formula, symmetry, case, method, remark, result
zinc-blende GaAs, F-43m, "As on Ga's site next to a vacancy of Ga, charge 0, spin 1/2, about C1 symmetry, nucleus: As with 3 Ga at 2.42 to 2.45 Å, 3.66 Å from the atom with the most spin", r2SCAN on HSE06 geometries, "probably depends on the cell's size; rough, as it's sensitive to the k-mesh", ⁷⁵As nuclear quadrupole coupling constant -40.7 MHz
bixbyite diindium trioxide, Ia-3, "As atom occupying an O lattice site, charge +2, spin 1/2, about C1 symmetry, nucleus: As with 1 O at 1.79 Å and 3 In at 2.43 to 2.76 Å, part of the defect and with the most spin", PBEsol on HSE06 geometries, this charge is never the stable one, ⁷⁵As nuclear quadrupole coupling constant -265 MHz; local spin population from Voronoi analysis 0.517 electrons